iridium boride (IrB) (#187)
functional: r²SCAN, for the best-conducting or the mean polarisation
lowest plasmon resonance energy (max-conductivity or avg. polarization): 13.04 eV

ScRh6Ir intermetallic (#225)
functional: r²SCAN, for the best-conducting or the mean polarisation
lowest plasmon resonance energy (max-conductivity or avg. polarization): 9.69 eV

silver telluride (AgTe2) (#164)
functional: r²SCAN+rVV10, for the best-conducting or the mean polarisation
lowest plasmon resonance energy (max-conductivity or avg. polarization): 15.83 eV

RaAcAu3Pb intermetallic (#156), wavelength: 633, thickness: 10
functional: r²SCAN, for the best-conducting or the mean polarisation
lowest plasmon resonance energy (max-conductivity or avg. polarization): 9.31 eV

lithium magnesium palladium antimonide (LiMg3Pd4Sb4) (#215)
functional: r²SCAN, for the best-conducting or the mean polarisation
lowest plasmon resonance energy (max-conductivity or avg. polarization): 2.38 eV

radium cadmium bismuth phosphide (RaCdBiP) (#129)
functional: r²SCAN+rVV10, for the best-conducting or the mean polarisation
lowest plasmon resonance energy (max-conductivity or avg. polarization): 10.57 eV

Pd2BiTe (P-6m2)
functional: r²SCAN+rVV10, for the best-conducting or the mean polarisation
lowest plasmon resonance energy (max-conductivity or avg. polarization): 15.32 eV

Th2NiAs2Po4 (#38)
functional: r²SCAN+rVV10, for the best-conducting or the mean polarisation
lowest plasmon resonance energy (max-conductivity or avg. polarization): 15.46 eV

lithium magnesium hafnium nitride (Li2Mg4Hf9N14) (#164)
functional: r²SCAN+rVV10, for the best-conducting or the mean polarisation
remark: above a zero of ε1 at 0.44 eV that is too damped to count
lowest plasmon resonance energy (max-conductivity or avg. polarization): 2.47 eV

calcium indium nitride (Ca2InN) (#63), wavelength: 633, thickness: 10
functional: PBEsol, for the best-conducting or the mean polarisation
lowest plasmon resonance energy (max-conductivity or avg. polarization): 10.82 eV

rhodium aluminum silicide (RhAlSi) (#62)
functional: r²SCAN, for the best-conducting or the mean polarisation
remark: above a zero of ε1 at 1.13 eV that is too damped to count
lowest plasmon resonance energy (max-conductivity or avg. polarization): 21.07 eV

barium palladium phosphide (BaPd3P) (#129)
functional: r²SCAN, for the best-conducting or the mean polarisation
remark: above a zero of ε1 at 0.92 eV that is too damped to count
lowest plasmon resonance energy (max-conductivity or avg. polarization): 11.83 eV

magnesium nickel silicide (MgNiSi) (#62)
functional: r²SCAN, for the best-conducting or the mean polarisation
lowest plasmon resonance energy (max-conductivity or avg. polarization): 17.50 eV

CaAuCd (Pnma)
functional: r²SCAN, for the best-conducting or the mean polarisation
lowest plasmon resonance energy (max-conductivity or avg. polarization): 8.10 eV

Li2In3 (P4/mmm)
functional: r²SCAN, for the best-conducting or the mean polarisation
lowest plasmon resonance energy (max-conductivity or avg. polarization): 11.43 eV

YSe2 (P4/nmm)
functional: r²SCAN+rVV10, for the best-conducting or the mean polarisation
lowest plasmon resonance energy (max-conductivity or avg. polarization): 18.04 eV